Calculated properties

| crystal | case | theory | remark | result |
|---|---|---|---|---|
| aqueous cleavage of the Si-O bond of Si(OH)3-OPO(OH)2 (a cluster model of phosphosilicate glass) by water (helped by H3PO4) | 3 further explicit waters, etchant at 1 mol/L, associative path | ωB97M-V/C-PCM//B3LYP-D4 | this method missed its lab check | ΔG of the reactant complex vs. separated reactants (25 °C) -4.2 kJ/mol; ΔG_TS1 relative to the sum of the isolated reactants (Si–O bond making, T = 25 °C) 24.7 kJ/mol; G(first intermediate, adduct) − G(separated reactants) at 25 °C 18.2 kJ/mol; Gibbs free energy change from the separated reactants to the second intermediate, an adduct, at 25 °C 33.9 kJ/mol; Gibbs free energy change from the isolated reactants to transition state 3 (silicon–oxygen bond scission) at 25 °C 39.1 kJ/mol; free energy of the product complex with respect to the isolated reactants at 25 °C 16.2 kJ/mol |
| aqueous cleavage of the Si-Si bond of SiF-Si under the dimer of a nine-atom cage cut from Si(100) and capped with H (a cluster model of silicon) by HF | 3 further explicit waters, etchant at 1 mol/L, associative path | LC-ωPBE-D3(BJ)/SMD//B3LYP-D4 | this method missed its lab check | ΔG of the reactant complex vs. separated reactants (25 °C) 31.6 kJ/mol; first transition-state free energy with respect to infinitely separated reactants (silicon–fluorine bond formation and hydrogen transfer, 25 °C) 57.7 kJ/mol; free energy of the adduct intermediate relative to the isolated reactants at 25 °C 54.9 kJ/mol; ΔG(TS2) vs. separated reactants (Si-Si breaks, H transfer, 25 °C) 100.4 kJ/mol; free energy of the product complex with respect to the isolated reactants at 25 °C -58.0 kJ/mol |
| the aqueous cleavage of the Si-N bond of Si(NH2)3-NHSiH3 (a cluster model of silicon nitride) by HF2⁻ | 3 further explicit waters, etchant at 1 mol/L, associative path | r2SCAN-D4/SMD//B3LYP-D4 | this method missed its lab check | ΔG of the reactant complex vs. separated reactants (25 °C) 9.3 kJ/mol; ΔG_TS1 relative to the sum of the isolated reactants (Si–F bond making, T = 25 °C) 22.1 kJ/mol; G(first intermediate, adduct) − G(separated reactants) at 25 °C -32.3 kJ/mol; Gibbs free energy change from the separated reactants to the second intermediate, an adduct, at 25 °C 19.5 kJ/mol; ΔG(separated reactants → H-transfer TS3) at 25 °C 24.8 kJ/mol; relative free energy ΔG of the adduct INT3 at 25 °C with the separated reactants as reference 2.3 kJ/mol |
| the aqueous cleavage of the Ge-Ge bond of Ge(GeH3)(OH)2-GeH3 (a cluster model of germanium) by F⁻ with NH4⁺ | 3 further explicit waters, etchant at 1 mol/L, its parts already together, associative path | r2SCAN-D4/SMD//B3LYP-D4 | this method missed its lab check | ΔG of the reactant complex vs. separated reactants (25 °C) 12.8 kJ/mol; ΔG_TS1 relative to the sum of the isolated reactants (Ge–F bond making, T = 25 °C) 44.5 kJ/mol; G(first intermediate, adduct) − G(separated reactants) at 25 °C 33.8 kJ/mol; ΔG_TS2 (Ge-Ge breaking, T = 25 °C, relative to the free reactants) 104.4 kJ/mol; ΔG(separated reactants → Int2) at 25 °C, with the bond cleaved and a new substituent on the central atom 95.5 kJ/mol; ΔG(separated reactants → H-transfer TS3) at 25 °C 99.1 kJ/mol |
| aqueous cleavage of the In-N bond of [In(OH)3-NH2]⁻ (a cluster model of InN in an alkali) by H2O2 (keeping its O-O bond) | 3 further explicit waters, etchant at 1 mol/L, a path on which the metal first binds the new group | ωB97M-V/SMD//B3LYP-D4 | this method missed its lab check; includes the metal's uptake of water; the metal may hold too few waters | ΔG of the reactant complex vs. separated reactants (25 °C) -61.0 kJ/mol; Gibbs free energy of the first transition state (In-O bond formation and 2 H transfers) relative to the separated reactants at 25 °C -42.5 kJ/mol; Gibbs free energy of the intermediate (bond intact, new non-water ligand on the metal) relative to the separated reactants at 25 °C -62.7 kJ/mol; Gibbs free energy change ΔG on going from the separated reactants to the second TS (In–N scission) at 25 °C -27.9 kJ/mol; free energy of the product complex with respect to the isolated reactants at 25 °C -36.8 kJ/mol |
| the aqueous oxidation of the Ge-Si bond of Ge(GeH3)(SiH3)(OH)-SiH3 (a cluster model of SiGe) by H2O2 | 3 further explicit waters, etchant at 1 mol/L, multistep oxidation | PBE0-D3(BJ)/SMD//B3LYP-D4 | this method missed its lab check | ΔG of the reactant complex vs. separated reactants (25 °C) 17.0 kJ/mol; Gibbs free energy of the first transition state (Si-O bond formation and 2 H transfers) relative to the separated reactants at 25 °C 78.5 kJ/mol; G_rel of the first intermediate (uncleaved bond) at 25 °C, referenced to the free reactants 51.0 kJ/mol; relative Gibbs free energy of intermediate 2 at 25 °C (bond broken and not replaced, separated reactants = 0) 54.6 kJ/mol; Gibbs energy of the third transition state relative to the separated reactants (Ge-O forms and O-O breaks, 25 °C) 78.9 kJ/mol; free energy of the product complex with respect to the isolated reactants at 25 °C -408.6 kJ/mol |
| Ta–N bond scission by H₃PO₄(aq) in the TaO(OH)₂-NHTaO(OH)₂ cluster model of an oxidized Ta nitride surface | 3 further explicit waters, etchant at 1 mol/L, a path on which the metal first binds the new group | ωB97M-V/C-PCM//B3LYP-D4 | this method missed its lab check; includes the metal's uptake of water; the metal may hold too few waters; forms with a further bridge, which can be much lower, were left out | ΔG of the reactant complex vs. separated reactants (25 °C) -105.0 kJ/mol; ΔG_TS1 relative to the sum of the isolated reactants (Ta–O bond making, T = 25 °C) -90.4 kJ/mol; Gibbs free energy of the intermediate (bond intact, new non-water ligand on the metal) relative to the separated reactants at 25 °C -148.7 kJ/mol; Gibbs free energy change ΔG on going from the separated reactants to the second TS (Ta–N scission) at 25 °C -108.1 kJ/mol; free energy of the product complex with respect to the isolated reactants at 25 °C -195.1 kJ/mol |
| aqueous-phase hydrolysis by H2O of the Si–O bond of the SiO_xN_y model cluster SiF₃-OSi(NH₂)₃ | 3 further explicit waters, in pure water, associative path | PBE0-D3(BJ)/SMD//B3LYP-D4 | this method missed its lab check | ΔG of the reactant complex vs. separated reactants (25 °C) 17.6 kJ/mol; ΔG_TS1 relative to the sum of the isolated reactants (Si–O bond making, T = 25 °C) 19.0 kJ/mol; G(first intermediate, adduct) − G(separated reactants) at 25 °C 1.5 kJ/mol; free energy at 25 °C of the second activated complex (2 hydrogen transfers) relative to the sum of the individual reactant free energies 3.3 kJ/mol; Gibbs free energy change from the separated reactants to the second intermediate, an adduct, at 25 °C -33.2 kJ/mol; ΔG(separated reactants → H-transfer TS3) at 25 °C 20.4 kJ/mol |
| aqueous cleavage of the Si-O bond of Si(OH)2-O in the ring Si(OH)2O(Si(OH)2O) (a cluster model of strained SiO2) by water | 3 further explicit waters, in pure water, associative path | ωB97M-V/SMD//B3LYP-D4 | this method missed its lab check | ΔG of the reactant complex vs. separated reactants (25 °C) -4.1 kJ/mol; ΔG_TS1 relative to the sum of the isolated reactants (Si–O bond making, T = 25 °C) 11.0 kJ/mol; G(first intermediate, adduct) − G(separated reactants) at 25 °C 5.4 kJ/mol; Gibbs free energy change from the separated reactants to the second intermediate, an adduct, at 25 °C 12.6 kJ/mol; free energy of the product complex with respect to the isolated reactants at 25 °C -82.7 kJ/mol |
| Si–Ge bond cleavage in Si(GeH₃)(OH)₂-GeH₃ (a cluster model of SiGe) by H₃PO₄ in aqueous solution | 3 further explicit waters, etchant at 1 mol/L, associative path | PBE0-D3(BJ)/SMD//B3LYP-D4 | this method missed its lab check | ΔG of the reactant complex vs. separated reactants (25 °C) 9.9 kJ/mol; ΔG_TS1 relative to the sum of the isolated reactants (Si–O bond making, T = 25 °C) 65.8 kJ/mol; G(first intermediate, adduct) − G(separated reactants) at 25 °C 57.2 kJ/mol; Gibbs free energy change ΔG on going from the separated reactants to the second TS (Si–Ge scission) at 25 °C 74.7 kJ/mol; ΔG(separated reactants → Int2) at 25 °C, with the bond cleaved and a new substituent on the central atom 54.9 kJ/mol; free energy of the product complex with respect to the isolated reactants at 25 °C -69.4 kJ/mol |
| the aqueous cleavage of the In-O bond of In(OH)2(H2O)-OGa(OH)2(H2O) (a cluster model of an oxide of In, Ga, Zn or Sn, such as IGZO or ITO) by HF with H3O⁺ | 3 further explicit waters, etchant at 1 mol/L, its parts already together, a path on which the metal first binds the new group | LC-ωPBE-D3(BJ)/SMD//B3LYP-D4 | this method missed its lab check; includes the metal's uptake of water; the metal may hold too few waters; forms with a further bridge, which can be much lower, were left out | ΔG of the reactant complex vs. separated reactants (25 °C) -110.8 kJ/mol; ΔG_TS1 relative to the sum of the isolated reactants (In–F bond making, T = 25 °C) -75.2 kJ/mol; Gibbs free energy of the intermediate (bond intact, new non-water ligand on the metal) relative to the separated reactants at 25 °C -120.0 kJ/mol; Gibbs free energy change ΔG on going from the separated reactants to the second TS (In–O scission) at 25 °C -67.6 kJ/mol; free energy of the product complex with respect to the isolated reactants at 25 °C -111.0 kJ/mol |
| aqueous cleavage of the Si-O bond of Si(OH)3-OPO(OH)2 (a cluster model of phosphosilicate glass) by HF with H3O⁺ | 3 further explicit waters, etchant at 1 mol/L, its parts already together, associative path | ωB97M-V/SMD//B3LYP-D4 | this method missed its lab check | ΔG of the reactant complex vs. separated reactants (25 °C) 5.2 kJ/mol; Gibbs free energy of the first transition state (Si-F bond formation and 2 H transfers) relative to the separated reactants at 25 °C 31.8 kJ/mol; G(first intermediate, adduct) − G(separated reactants) at 25 °C -16.2 kJ/mol; ΔG of TS2 vs. separated reactants (H transfer, 25 °C) -1.8 kJ/mol; Gibbs free energy change from the separated reactants to the second intermediate, an adduct, at 25 °C -12.1 kJ/mol; Gibbs free energy change from the isolated reactants to transition state 3 (silicon–oxygen bond scission) at 25 °C -4.1 kJ/mol |
| wet-chemical oxidation of the Ge–Ge bond in the germanium model GeH₂F-GeH₃ with aqueous H₂O₂ as the oxidant | 3 further explicit waters, etchant at 1 mol/L, multistep oxidation | ωB97M-V/C-PCM//B3LYP-D4 | this method missed its lab check | ΔG of the reactant complex vs. separated reactants (25 °C) 26.8 kJ/mol; free energy of the adduct intermediate relative to the isolated reactants at 25 °C 79.8 kJ/mol; Gibbs energy of the second transition state relative to the separated reactants (2 Ge-O bonds form, Ge-Ge breaks and O-O breaks, 25 °C) 130.3 kJ/mol; free energy of the product complex with respect to the isolated reactants at 25 °C -348.2 kJ/mol |
| rupture of the Si–O linkage of Si(OH)₂F-OSi(OH)₃ (a molecular model of SiO₂) on attack by HF together with CH3COOH in water | 3 further explicit waters, etchant at 1 mol/L, its parts already together, associative path | ωB97M-V/C-PCM//B3LYP-D4 | this method missed its lab check | ΔG of the reactant complex vs. separated reactants (25 °C) 19.3 kJ/mol; ΔG_TS1 relative to the sum of the isolated reactants (Si–F bond making, T = 25 °C) 36.7 kJ/mol; G(first intermediate, adduct) − G(separated reactants) at 25 °C 24.2 kJ/mol; free energy at 25 °C of the second activated complex (2 hydrogen transfers) relative to the sum of the individual reactant free energies 38.6 kJ/mol; Gibbs free energy change from the separated reactants to the second intermediate, an adduct, at 25 °C 29.6 kJ/mol; Gibbs free energy change from the isolated reactants to transition state 3 (silicon–oxygen bond scission) at 25 °C 36.9 kJ/mol |
| OH⁻-induced splitting of the Si–N bond of the water-solvated silicon nitride cluster Si(NH₂)₃-NHSiH₃ | 3 further explicit waters, etchant at 1 mol/L, associative path | ωB97M-V/SMD//B3LYP-D4 | this method missed its lab check | ΔG of the reactant complex vs. separated reactants (25 °C) 27.9 kJ/mol; ΔG_TS1 relative to the sum of the isolated reactants (Si–O bond making, T = 25 °C) 63.3 kJ/mol; G(first intermediate, adduct) − G(separated reactants) at 25 °C 42.1 kJ/mol; ΔG of TS2 vs. separated reactants (H transfer, 25 °C) 66.9 kJ/mol; Gibbs free energy change from the separated reactants to the second intermediate, an adduct, at 25 °C 63.4 kJ/mol; free energy of the product complex with respect to the isolated reactants at 25 °C -10.8 kJ/mol |
| hydrolytic cleavage of the Si–Cl bond in Si(OH)₃-Cl in liquid water | 3 further explicit waters, in pure water, associative path | LC-ωPBE-D3(BJ)/SMD//B3LYP-D4 | this method missed its lab check | ΔG of the reactant complex vs. separated reactants (25 °C) 6.6 kJ/mol; ΔG_TS1 relative to the sum of the isolated reactants (Si–O bond making, T = 25 °C) 45.0 kJ/mol; free energy of the adduct intermediate relative to the isolated reactants at 25 °C 24.3 kJ/mol; Gibbs free energy change ΔG on going from the separated reactants to the second TS (Si–Cl scission) at 25 °C 27.3 kJ/mol; free energy of the product complex with respect to the isolated reactants at 25 °C -16.7 kJ/mol |